Formula	Case	Theory	Remark	Initial-state contribution to the In 1s binding energy shift from the average over In atoms in the defect-free film [eV]	Initial-state In 1s core-level shift (CLS) from the same atom's binding energy in the pristine structure [eV]
amorphous In-Ga mixed oxide with a molar In-to-Ga ratio of 2:1	In atom (bonded to 6 O; 3.37 Å from the defect) at an O vacancy (charge +2; the missing O was bonded to 2 In and 1 Ga; nearest metals Ga at 2.0 Å, In at 2.0 Å, In at 2.5 Å, In at 3.4 Å and In at 3.4 Å)	r2SCAN	not checked against measurements; a learned potential made the glass; without the cell's charged background, about 0.2 eV higher per unit of positive charge; with the core hole its sign may differ	-0.38	-0.15
amorphous In-Zn mixed oxide with a molar In-to-Zn ratio of 1:5	In atom (bonded to 6 O; 3.94 Å from the defect) at an O vacancy holding one H (charge -1; as H on metal; the missing O was bonded to 1 In and 3 Zn; nearest metals Zn at 1.9 Å, Zn at 2.0 Å, Zn at 2.1 Å, In at 2.6 Å and Zn at 3.1 Å)	r2SCAN	not checked against measurements; a learned potential made the glass; metals trap two of the electrons, and in HSE06 such forms are almost never as stable as charge +1; without the cell's charged background, about 0.2 eV higher per unit of positive charge; with the core hole its sign may differ	-0.21	0.03
amorphous In-Ga mixed oxide with a molar In-to-Ga ratio of 1:1	In atom (bonded to 5 O; 3.36 Å from the defect) at an O vacancy (charge 0; the missing O was bonded to 3 Ga; nearest metals Ga at 1.5 Å, Ga at 1.6 Å, Ga at 2.4 Å, In at 3.4 Å and Ga at 3.4 Å)	r2SCAN	not checked against measurements; a learned potential made the glass; with the core hole its sign may differ	0.15	0.00
amorphous phase of In-Ga-Zn-O with 3:1:1 cation stoichiometry	In atom (bonded to 5 O; 3.88 Å from the defect) at interstitial H (charge -1; as a hydroxyl; nearest metals Ga at 2.4 Å, In at 2.5 Å, In at 2.6 Å, Ga at 2.9 Å and In at 3.1 Å)	r2SCAN	not checked against measurements; a learned potential made the glass; it may ionize in a larger cell; metals trap two of the electrons, and in HSE06 such forms are almost never as stable as charge +1; includes a lasting rearrangement of the glass; without the cell's charged background, about 0.2 eV higher per unit of positive charge; with the core hole its sign may differ	-0.09	0.04